With PBEsol, we obtain for CuMnO₂ (copper manganese oxide) (P-1) (+4.5% biaxial strain in the (001) plane, other dimensions held) (remark: doubtful: the k-points may have missed a band edge, or a crossing of bands) a mean electron effective mass of 0.95 electron masses.